Formula	Symmetry	System	Functional	Remark	Formation energy [eV atom⁻¹]
MgVH6	R-3m	-	r2SCAN	-	0.32
SrTaBr7	P21/m	-	r2SCAN	-	-1.56
ZrPt4Au4	I4/mmm	-	LDA	doubtful: it includes the strain energy of another functional's geometry	-0.32
NaCd2GaO4	I-42m	-	PBEsol	-	-1.47
Ca3Ag2Zn2P4	P-3m1	-	PET-OMat-S (machine-learned potential)	-	-0.71
C7H5N (phenyl cyanide)	Pc	-	PET-MAD-S 1.6+D3(BJ) (machine-learned potential)	-	0.17
Mg5SnSTeSe4	Cm	-	MACE-MPA-0 (machine-learned potential)	-	-1.01
Cu3Ga2Sn	Amm2	-	PET-OMAD-S (machine-learned potential)	-	0.04
VRh	Pmma	-	RPA@r2SCAN	-	-0.38
SrNiPdInSi	Pma2	-	PBEsol	-	-0.59
Er2NO	R-3m	-	r2SCAN	not the ground state	-2.97
V2FeC2	Cmc21	-	SevenNet-l3i5 (machine-learned potential)	-	-0.34
Sr2HgGe	Pm-3m	-	LDA	-	-0.61
InGa4Al2P7	R3m	-	optPBE-vdW	doubtful: it includes the strain energy of another functional's geometry	-0.46
CoNi12Ga3	P4/mmm	-	PBEsol	-	-0.24
Pd3IrGe4	C2/m	-	AM05	doubtful: it includes the strain energy of another functional's geometry	-0.35
ZrVSi2O7	C2	ferromagnetic configuration	revTPSS	doubtful: it includes the strain energy of another functional's geometry	-2.76
LiBGeS4	I-4	I-4 atomic arrangement with 78% mixed pairs	MS1	doubtful: it includes the strain energy of another functional's geometry	-0.65
BaTeCl6	C2	-	WC	doubtful	-1.54
Co2PdNi4	I4mm	-	PBEsol	-	0.04
VNb2WSe8	Pmm2	-	HSE06+D3(BJ)	-	-0.86
Gd2HgPtAl8Ge4	C2/m	-	HSE06	-	-0.51
Ru2NiCu2Al5	Cm	-	r2SCAN	-	-0.39
La2AsSe	Fmmm	-	PBEsol	-	-1.83